The (110) surface plane of PZT 50/50 [P4mm] was studied in band alignment (HSE06, as a correction to r2SCAN), where its ΔE_c relative to GaAs (HSE06) equals 1.21 eV, its E_v(GaAs) − E_v at the HSE06 level equals 0.89 eV and its limiting energy barrier from GaAs at the lowest-energy facet with the HSE06 hybrid functional equals 0.89 eV. Within band alignment (HSE06, as a correction to r2SCAN), the (110) surface plane of Al₂HfO₅ [Cmcm] (against: GaAs) (remark: a learned potential puts a cut that couldn't be used 0.23 J/m² lower; the crystal distorts in a learned potential) is found to have a ΔE_c relative to GaAs (HSE06) of 3.40 eV, an E_v(GaAs) − E_v at the HSE06 level of 2.06 eV and a limiting energy barrier from GaAs at the lowest-energy facet with the HSE06 hybrid functional of 2.06 eV. Within band alignment (HSE06, as a correction to r2SCAN), the (211) surface plane of pyrochlore lanthanum hafnate (against: GaAs) (remark: a learned potential puts a cut that couldn't be used 0.46 J/m² lower) is found to have a ΔE_c relative to GaAs (HSE06) of 3.60 eV, an E_v(GaAs) − E_v at the HSE06 level of 1.04 eV and a limiting energy barrier from GaAs at the lowest-energy facet with the HSE06 hybrid functional of 1.04 eV. Within band alignment (HSE06, as a correction to r2SCAN), the (111) surface of Sm2MgHfO6 [P21/c] (against: GaAs) (remark: 4f levels left out) is found to have a ΔE_c relative to GaAs (HSE06) of 2.55 eV, an E_v(GaAs) − E_v at the HSE06 level of 2.32 eV and a limiting energy barrier from GaAs at the lowest-energy facet with the HSE06 hybrid functional of 2.32 eV. The (210) surface plane of orthorhombic Sm₂TiO₅ (against: GaAs) was studied in band alignment (HSE06, as a correction to r2SCAN) (remark: 4f levels left out), where its ΔE_c relative to GaAs (HSE06) equals 2.03 eV, its E_v(GaAs) − E_v at the HSE06 level equals 1.87 eV and its limiting energy barrier from GaAs at the lowest-energy facet with the HSE06 hybrid functional equals 1.87 eV. Within band alignment (HSE06, as a correction to r2SCAN), the (112̄0) surface plane of Ca₂DyTaO₆ [R3] (against: GaAs) (remark: a learned potential puts a cut that couldn't be used 0.33 J/m² lower; 4f levels left out) is found to have a ΔE_c relative to GaAs (HSE06) of 2.78 eV, an E_v(GaAs) − E_v at the HSE06 level of 2.20 eV and a limiting energy barrier from GaAs at the lowest-energy facet with the HSE06 hybrid functional of 2.20 eV. The (100) surface of GeSi2O6 [Pnma] (against: GaAs) was studied in band alignment (HSE06, as a correction to r2SCAN), where its ΔE_c relative to GaAs (HSE06) equals 0.29 eV, its E_v(GaAs) − E_v at the HSE06 level equals 4.31 eV and its barrier height min(Φ_e, Φ_h) from GaAs at the HSE06 level equals 0.29 eV. Within band alignment (HSE06, as a correction to r2SCAN), the (001) surface of Ca2ErTaO6 [P21/c] (remark: from the mean of two faces 1.2 eV apart; about 1.1 eV less on a face of like energy; 4f levels left out) is found to have a ΔE_c relative to GaAs (HSE06) of 3.27 eV. The (0001) surface plane of Ra₃Mo₂O₉ [R3̄m] was studied in band alignment (HSE06, as a correction to r2SCAN+U) (remark: about 1.6 eV less on a face of like energy; the crystal distorts in a learned potential), where its ΔE_c relative to GaAs (HSE06) equals 1.93 eV. Within band alignment (HSE06, as a correction to r2SCAN), the (111) surface of La2MgIrO6 [P21/c] (remark: about 1.7 eV more on a face of like energy) is found to have a ΔE_c relative to GaAs (HSE06) of -0.07 eV. Within band alignment (HSE06, as a correction to r2SCAN), the (010) surface plane of double perovskite La₂MgZrO₆ (against: GaAs) is found to have a ΔE_c relative to GaAs (HSE06) of 2.93 eV, an E_v(GaAs) − E_v at the HSE06 level of 1.70 eV and a limiting energy barrier from GaAs at the lowest-energy facet with the HSE06 hybrid functional of 1.70 eV. Within band alignment (HSE06, as a correction to r2SCAN), the (211) surface plane of Sc₂HfO₅ [P1̄] (against: GaAs) (remark: about 0.3 eV more on a face of like energy) is found to have a ΔE_c relative to GaAs (HSE06) of 2.19 eV.